DFT results

rhombohedral Al₃GaO₆ in R3, point defect Va_Al⁰ (site 3 of 3), vs. pure elements, 40 atoms/cell | DFT (PBEsol) (remark: doubtful) | formation energy E_f: 12.18 eV
cubic zinc(II) oxide in F4̄3m, point defect Va_Zn⁰, supercell of 32 atoms, under oxygen-rich conditions | DFT (PBE) | formation energy E_f: 2.51 eV